rev-vdW-DF2 predicts that the surface dissociation step SiHCl3* + * → SiHCl2* + Cl* on Si/Ti-terminated Ti5Si3(0001) (remark: the saddle has no imaginary mode on a rigid slab; the program warned about an electronic state; the barrier may be too low, as DFT didn't follow the whole path; it probably has a faster way to split) has a transition-state Cl–Si bond length for the bond being broken of 2.46 angstrom, a net adsorbate charge at the transition state from Bader analysis of -1.29 e and a ΔZPE‡ (forward) of 0.00 eV.